Computed values

* magnesium monoxide, S-for-O substitution (S_O), charge +1, spin 1/2, about D2h symmetry, nucleus: Mg with 6 O at 2.07 to 2.18 Å, 4.73 Å from the atom with the most spin, mean of 4 alike: r2SCAN on HSE06 geometries (remark: the isotropic part lacks core polarization) isotropic part of the ²⁵Mg hyperfine tensor 0.61 MHz, axial component b of the ²⁵Mg hyperfine tensor (A∥ = A_iso + 2b) -0.14 MHz
* hexagonal boron nitride, Mg-for-B substitution (Mg_B), at the measured lattice, charge +1, spin 1, about C3v symmetry, nucleus: Mg with 4 N at 1.99 to 2.11 Å, part of the defect, 1.99 Å from the atom with the most spin: HSE06 (remark: the isotropic part lacks core polarization) isotropic part of the ²⁵Mg hyperfine tensor 7.75 MHz, axial component b of the ²⁵Mg hyperfine tensor (A∥ = A_iso + 2b) 0.15 MHz
* θ-Al2O3 in C2/m, Mg on Al's site next to Mg on Al's site, charge +1, spin 3/2, on the Al site with 4 O at a mean 1.77 Å and the Al site with 6 O at a mean 1.93 Å, about C1 symmetry, nucleus: Mg with 6 O at 1.96 to 2.12 Å, part of the defect, 2.06 Å from the atom with the most spin: HSE06 (remark: the isotropic part lacks core polarization) isotropic part of the ²⁵Mg hyperfine tensor 0.74 MHz, axial component b of the ²⁵Mg hyperfine tensor (A∥ = A_iso + 2b) -0.11 MHz
* cubic diamond (carbon), Mg-Be pair (Mg_C–Be_C), charge -1, spin 1/2, about Cs symmetry, nucleus: Mg with 1 Be at 1.91 Å and 8 C at 1.94 to 2.57 Å, part of the defect, 2.01 Å from the atom with the most spin: PBEsol on HSE06 geometries (remark: the isotropic part lacks core polarization) isotropic part of the ²⁵Mg hyperfine tensor 3.67 MHz, axial component b of the ²⁵Mg hyperfine tensor (A∥ = A_iso + 2b) -3.11 MHz
* monoclinic hafnium(IV) oxide, Zr-Mg pair (Zr_Hf–Mg_Hf), charge -1, spin 1/2, about C1 symmetry, nucleus: Mg with 6 O at 2.02 to 2.24 Å, part of the defect, 2.17 Å from the atom with the most spin: PBEsol on HSE06 geometries (remark: this charge is never the stable one; the isotropic part lacks core polarization) isotropic part of the ²⁵Mg hyperfine tensor 1.94 MHz, axial component b of the ²⁵Mg hyperfine tensor (A∥ = A_iso + 2b) -0.16 MHz
* wurtzite AlN in P63mc, Ga on Al's site next to Mg on Al's site, charge 0, spin 1/2, about Cs symmetry, nucleus: Mg with 4 N at 1.99 to 2.24 Å, part of the defect, 2.24 Å from the atom with the most spin: r2SCAN on HSE06 geometries (remark: the isotropic part lacks core polarization) isotropic part of the ²⁵Mg hyperfine tensor 6.60 MHz, axial component b of the ²⁵Mg hyperfine tensor (A∥ = A_iso + 2b) -1.49 MHz
* monoclinic ZrO2 in P21/c, C on O's site next to Mg on Zr's site, charge +1, spin 1/2, on the O site with 3 Zr at a mean 2.09 Å, about C1 symmetry, nucleus: Mg with 4 O at 1.95 to 2.05 Å and 1 C at 2.10 Å, part of the defect, 2.1 Å from the atom with the most spin: PBEsol on HSE06 geometries (remark: this charge is never the stable one; the isotropic part lacks core polarization) isotropic part of the ²⁵Mg hyperfine tensor -43.3 MHz, axial component b of the ²⁵Mg hyperfine tensor (A∥ = A_iso + 2b) -2.87 MHz
* beta-gallium sesquioxide, Ga-Mg pair (Ga_i–Mg_Ga), charge +1, spin 1/2, on the Ga site with 6 O at a mean 2.00 Å, about C1 symmetry, nucleus: Mg with 6 O at 2.01 to 2.17 Å, part of the defect, 3.22 Å from the atom with the most spin: DD-PBE0 on HSE06 geometries (remark: this charge is never the stable one; the isotropic part lacks core polarization) isotropic part of the ²⁵Mg hyperfine tensor 0.09 MHz, axial component b of the ²⁵Mg hyperfine tensor (A∥ = A_iso + 2b) -0.10 MHz